- TiTa<sub>2</sub>WN<sub>4</sub> (space group P3m1, no. 156): PET-OMAD-S (machine-learned potential) shear modulus (Hill average) 194.1 GPa, Young's modulus (Hill average) 481.3 GPa, elastic constant C11 561.1 GPa, elastic constant C12 167.1 GPa, elastic constant C13 166.3 GPa, elastic constant C33 660.3 GPa
- Co2InAg3Cu4 (space group Amm2): MACE-MPA-0 (machine-learned potential) (remark: doubtful: the cell and its end members may not have kept one structure) energy of mixing from CoAg2Cu2 and CoIn2Cu2 in the I4/mmm structure -24.98 meV/atom
- MgHf2C (space group R3m), Cl substituting for C, 1 in 7: MS0 (remark: doubtful: it includes the strain energy of another functional's geometry) substitution energy 1.93 eV
- Ta<sub>5</sub>VNi<sub>2</sub> (space group P-4m2, no. 115): HSE12s density of states within about 0.4 eV of the Fermi level 0.720 states/eV per atom
- Mg<sub>3</sub>Rh<sub>3</sub>In (space group R-3m, no. 166), Co substitutional on Rh (Co<sub>Rh</sub>), 16.7% Co-doped: PBEsol+DMFT largest lasting moment of a d shell in the paramagnet 0.543 μB, largest instantaneous moment of a d shell 1.381 μB
- Ba<sub>2</sub>Ga<sub>3</sub>Si(11-20) surface (space group P-6m2, no. 187), thickness t = 8.6 Å: r2SCAN meta-GGA mean distance to the nearest neighbour 2.788 Å, distance between the film's outermost nuclei 7.075 Å, shortest distance between two atoms 2.404 Å
- Y2In3Al3N8 (space group P-4), neutral O interstitial, 32-atom cell: DD-r²SCANH calculated widest gap near the Fermi level 1.823 eV, calculated gap between filled and empty levels 1.823 eV
- Ti5Mo5Ge3Si3 (space group Cm), neutral Mo-on-Ti antisite (next to 3 Ge, 1 Mo and 2 Si), 32-atom cell: DFT-LDA density of states within about 0.4 eV of the Fermi level 0.634 states/eV per atom
- HfZr<sub>3</sub>Sb<sub>2</sub>P<sub>2</sub>(11-20) surface (space group P3m1, no. 156), thickness t = 9.5 Å: r2SCAN meta-GGA work function 4.10 eV
- YScPt4Al2 (space group P-6m2), neutral Al-on-Y antisite, 32-atom cell: HSE06 hybrid DFT density of states within about 0.4 eV of the Fermi level 0.374 states/eV per atom
- tungsten diphosphide(100) surface (space group Cmc2<sub>1</sub>, no. 36), thickness t = 4.7 Å: DFT (PBEsol) surface energy 2.62 J/m2
- TbB6 (space group Pm-3m), (111) surface, 7.1 Å film: HSE06 hybrid DFT (remark: doubtful: the k-mesh, or the interpolation on it, may be too coarse) work function 4.59 eV [experiment: TbB6 (Pm-3m): work function 3.26 eV (thermionic)]
- Sb4Se3Te3 (space group Cm), I substituting for Te (site 2 of 3), 1 in 9: HSE06+D3(BJ) (remark: doubtful: it includes the strain energy of another functional's geometry) substitution energy 0.12 eV
- WTiSi<sub>2</sub>(100) surface (space group Pmn2<sub>1</sub>, no. 31), thickness t = 4.0 Å: r2SCAN meta-GGA mean distance to the nearest neighbour 2.505 Å, distance between the film's outermost nuclei 2.380 Å, shortest distance between two atoms 2.504 Å
- YAl<sub>2</sub>In<sub>3</sub>Te<sub>6</sub> (space group C2/m, no. 12): r2SCAN meta-GGA calculated band gap 0.00 eV
- MgLa<sub>2</sub>Ir<sub>4</sub>Si<sub>3</sub> (space group C222, no. 21): HSE06 hybrid DFT density of states within about 0.4 eV of the Fermi level 0.431 states/eV per atom